DFT results

Compound, Symmetry, Theory, Remark, Energy of mixing from Ti6ZnGa and Ti6ZnAl in the Pm-3 structure [meV/atom]
Ti12Zn2AlGa, Fm-3, AM05, doubtful: it includes the strain energy of another functional's geometry, -0.100